| formula | space group | system | method | remark | result |
|---|---|---|---|---|---|
| Pd3NiGe4 | Pm | neutral Pd vacancy (site 2 of 3), 32-atom cell | HSE06 | - | density of states within about 0.4 eV of the Fermi energy 0.240 states/eV per atom |
| Ti$_3$SrBa$_2$O$_9$ | #8 | - | PBEsol | - | cell parameter a 5.612 Å; b-axis lattice constant 16.79 Å; lattice parameter c 3.947 Å |
| Al$_3$Au$_8$La$_3$ | #2 | neutral Au vacancy (V$_\text{Au}$) (site 4 of 4), relative to the pure elements, supercell of 28 atoms | PBEsol | - | formation energy E$_f$ 1.57 eV |
| PtNi$_4$Rh$_3$Ag | #8 | - | HSE06 | doubtful: the cell isn't fully relaxed | calculated band gap 0.00 eV |
| AgPtO$_2$(110) surface | #12 | d$_{slab}$ = 8.8 Å | r2SCAN+rVV10 | - | surface energy σ 2.11 J m-2 |
| europium hydride bromide | #129 | - | HISS | - | net magnetization 2.33 μB/atom |
| stannite-type SnHgCu$_2$S$_4$ | - | Ge incorporated on the Sn sublattice (Ge$_\text{Sn}$), on 1 of 4 sublattice sites | r2SCAN | - | cell parameter a 5.569 Å; lattice parameter c 10.82 Å; average nearest-neighbor distance at the 4-coordinate dopant site 2.270 Å; volume change per atom -1.728 % |
| RhBaSbO$_6$ | #149 | S incorporated on the O sublattice (S$_\text{O}$), 16.7% S-doped | r2SCAN+rVV10 | - | cell spin magnetic moment 2 μB; largest atomic spin magnetic moment 0.983 μB |